Simulation summary

Within PET-MAD-S 1.6 (machine-learned potential), monoclinic Mg1 S4 Te2 Zn5 (space group #8) (remark: without LO-TO splitting) is found to have a highest-frequency Γ mode without LO–TO splitting of 348 cm-1.
Within TASK, rhombohedral As5 Ga1 In6 N2 (space group #160) is found to have an electronic density of states near the Fermi level (within about 0.4 eV) of 0.062 states/eV per atom.
trigonal O6 Pd2 Zr1 (space group #162) was studied in r2SCAN+rVV10, where its E$_f$ equals -1.56 eV atom⁻¹.
Within MACE-MPA-0 (machine-learned potential), CaAg2SiSeS3 (space group P1) (remark: doubtful: it relaxed to a cell whose proportions differ from the given one's by over 8%) is found to have an atomic volume of 22.2 A^3/atom.
orthorhombic Li1 Si1 Sr2 (space group #38) was studied in PBEsol, where its E$_f$ equals -0.21 eV atom⁻¹.
Within WC, SnSe2 (space group Fdd2) is found to have a computed direct band gap of 1.463 eV. Measurements on SnSe2 (CdI2 type, P-3m1) find a smallest direct gap of 1.62 eV (single crystal, 300 K, forbidden direct transitions, optical absorption edge).
tetragonal ordered Sc$_{0.75}$Ga$_{0.25}$N (space group #139) (under an applied pressure of 2.5 GPa) was studied in HSE06, where its computed direct band gap equals 1.613 eV.
rhombohedral Ag1 C2 Pd1 (space group #166) was studied in MACE-MPA-0 (machine-learned potential) (remark: doubtful: it relaxed to a cell whose proportions differ from the given one's by over 8%), where its compression modulus equals 95 GPa.